Formula  Symmetry  System  Theory  Remark  Result  experiment
monoclinic NbTeSe  P2_1/m  -  rev-vdW-DF2  -  net spin moment 0.00 μB/atom  -
cubic KI (potassium iodide)  Pm-3m  (110) facet  r2SCAN+rVV10  about 0.4 eV more on a face of like energy  electron affinity (semilocal DFT) 1.31 eV; semilocal ionisation potential IP = E_vac − E_V 5.38 eV  KI (Fm-3m): electron affinity = 1.1 eV, ionisation energy = 7.19 eV (photoelectric threshold)
monoclinic Hf5Pt2Cu3In3Sn2  Cm  -  r2SCAN+rVV10  -  bulk elastic modulus 131 GPa  -
orthorhombic Zr3As  Cmcm  -  r²SCAN  -  shear modulus of elasticity 53 GPa; E-modulus 138 GPa  -
rhombohedral KAgF2  R-3m  -  r²SCAN  -  atomic volume 16.6 Å3/atom  -
YSc2PbN  P4/mmm  -  r²SCAN  -  shear modulus of elasticity 65 GPa; E-modulus 161 GPa  -
rhombohedral TiTa3Re4 (12-38) surface  R-3m  -  r²SCAN  -  E_vac − E_F 4.12 eV  -
monoclinic Sc3Ti3C4  C2/m  -  r²SCAN  -  atomic volume 13.8 Å3/atom  -
monoclinic CsSc3S5  C2/m  -  r2SCAN+rVV10  -  ρ 3.35 g cm⁻³; energy relative to competing phases 12 meV atom⁻¹; atomisation energy per atom 5.37 eV/atom  -
cubic Ru2HfGa  Fm-3m  -  r²SCAN  -  E_form -0.64 eV/atom  -
rhombohedral ScWC2 (10-14) surface  R-3m  sites: 1  RPA, on RPBE's structures  -  RPA adsorption energy of H -0.42 eV  -
tetragonal Ta2WAu  P4_2/mmc  -  r²SCAN  -  computed band gap 0.00 eV  -